Simulation summary

With PBEsol, we obtain for Hf5MoRu4 (P4/mmm) an electronic DOS in a window of about ±0.2 eV centered on the Fermi energy of 0.461 states/eV per atom.
Calculations on LaCoBC (P4/nmm, tetragonal) with TM yield an electronic DOS in a window of about ±0.2 eV centered on the Fermi energy of 0.845 states/eV per atom, a spin polarisation of the electronic states near the Fermi level of -50.42 % and a largest atomic spin magnetic moment of 0.493 μ_B.